Computed values

Crystal & Symmetry & Case & Method & Remark & Thermodynamically stable defect charge state at the core, midgap Fermi level [e] & Equilibrium charge state q in the bulk for EF = E_VBM + Eg/2 [e] & ε(+1/-1) − E_VBM,bulk at the core [eV] \\
\hline
Si & #227 & Ga interstitial at the interstitial-type Frank partial dislocation, Burgers vector 1/3⟨111⟩, line along ⟨110⟩, fault plane (111), core structure: 5/7 ring, with every atom fourfold, one defect per 15.4 Å of line & HSE06 on r²SCAN geometries & not checked against measurements & 1 & 1 & 0.60 \\